ωB97M-V/SMD//B3LYP-D4 with no outer waters run on [LaCl(H2O)7]²⁺ complex in water, SAPR coordination, 2S+1 = 1 finished: Wiberg bond order from La to Cl = 0.58, lowest Wiberg bond order from La to water = 0.24, highest Wiberg bond order from La to water = 0.27